Calculated properties

crystal	symmetry	measured	functional	shear modulus [GPa]	Young's modulus [GPa]
alpha-Cd3P2	P4_2/nmc	Young's modulus 60.5 GPa (polycrystal, ultrasonic wave velocities)	r²SCAN	24	64
Ge4Se3S	P-1	-	r²SCAN+D4	20	48
Ba2Mg16Ga	R3m	-	r²SCAN	24	59
Mg2TaN3	C2/m	-	r²SCAN	149	358
Li12Cd6In	R-3	-	r²SCAN	16	40
HgZn4Se5	I-4	-	r²SCAN+rVV10	26	68
NaSbP2S6	P21	-	r²SCAN+rVV10	12	31
TmNi2P2	I4/mmm	-	r²SCAN	92	232